First-principles data

Q: What does r2SCAN + T-matrix and Boltzmann transport give for N$_{\mathrm{O}}$ in bixbyite In$_{2}$O$_{3}$ (#206) (charge -1, no free-carrier scattering, 1e20 defects/cm³) (remark: this method missed its lab check on dopants that give free carriers)?
A: The mean phonon-defect scattering rate at 0.5 THz (mass perturbation only) is 4.6e-06 ns⁻¹, the mean phonon-defect scattering rate at 1 THz (mass perturbation only) is 7e-05 ns⁻¹, the mean phonon-defect scattering rate at 1.5 THz (mass perturbation only) is 0.00034 ns⁻¹, the mean phonon-defect scattering rate at 2 THz (mass perturbation only) is 0.0010 ns⁻¹, the mean phonon-defect scattering rate at 3 THz (mass perturbation only) is 0.0037 ns⁻¹ and the mean phonon-defect scattering rate at 4 THz (mass perturbation only) is 0.0046 ns⁻¹.